LaMo6S8 (R-3) by r2SCAN => E_f -1.12 eV atom⁻¹
tetragonal Ti7Al13 (P4/mmm), treated as non-magnetic by r2SCAN => E_f -0.40 eV atom⁻¹
triclinic Ba12Al14O33 (P1) by r2SCAN => E_f -3.21 eV atom⁻¹
orthorhombic Ca2GeO4 (Pnma) by r2SCAN => E_f -2.80 eV atom⁻¹
tetragonal AlVW2O10 (P-4) by r2SCAN => E_f -2.51 eV atom⁻¹
monoclinic Zn2Ta2O7 (C2/c) by r²SCANh => E_f -2.54 eV atom⁻¹
trigonal NaLiCu4Sn2 (P-3m1) by r²SCAN+rVV10 => E_f -0.06 eV atom⁻¹
covellite CuS (P63/mmc) by r2SCAN => E_f -0.29 eV atom⁻¹; vs experiment: formation enthalpy -53.1 kJ/mol, or -0.275 eV/atom (298 K)